Q: What does r2SCAN meta-GGA give for orthorhombic LaAlTa2O8 (space group Imm2, No. 44)?
A: The electron band mass is 1.26 m0.

Task: estimate the DFT-LDA result for orthorhombic IrGe2 (space group Pnnm, No. 58).
Answer: mean density of states in a window of roughly ±0.2 eV centred on EF 0.415 states/eV per atom

Task: estimate the DFT (PBEsol) result for tetragonal Cu2TlAlS4 (space group I-42m, No. 121).
Answer: bulk modulus B 77 GPa

Q: What does HSE06 hybrid DFT give for tetragonal K2InH5 (space group P4/mmm, No. 123)?
A: The calculated direct gap Eg,dir is 2.467 eV and the direction-averaged hole mass mh (harmonic mean) is 0.733 m0.

Q: What does rSCAN give for orthorhombic CsRbAgSb (space group Ama2, No. 40)?
A: The calculated bandgap is 1.52 eV.

Q: What does r2SCAN meta-GGA give for orthorhombic SnPb3STeSe2 (space group Pmm2, No. 25) (remark: doubtful)?
A: The electron band mass is 0.41 m0.

Task: estimate the AM05 result for orthorhombic ordered Sn0.25Si0.75 (space group Cmcm, No. 63) (-1% (001) biaxial strain).
Answer: mean density of states in a window of roughly ±0.2 eV centred on EF 0.126 states/eV per atom

Q: What does vdW-DF3-opt2 give for cubic ZrAgNi4 (space group F-43m, No. 216)?
A: The mean density of states in a window of roughly ±0.2 eV centred on EF is 0.658 states/eV per atom.

Q: What does DFT (PBEsol) give for rhombohedral ordered AlP0.5As0.5 (space group R3m, No. 160)?
A: The bulk modulus B is 79 GPa.

Task: estimate the BEEF-vdW result for orthorhombic HgPb3S2Se2 (space group Pmm2, No. 25) (remark: without LO-TO splitting).
Answer: highest Γ-point phonon frequency 189 cm⁻¹

Task: estimate the r2SCAN meta-GGA result for tetragonal Cu2CdO4 (space group I41/amd, No. 141).
Answer: mass per unit volume 5.880 g/cm^3, average nearest-neighbor distance 1.878 angstrom, length of lattice vector a 5.452 angstrom, unit-cell edge length c 11.53 angstrom and average distance from the Cd site to its 4 nearest neighbors 2.180 angstrom

Q: What does MS2 give for trigonal LiRhSe2 (space group P-3m1, No. 164)?
A: The heat of formation is -0.82 eV/atom.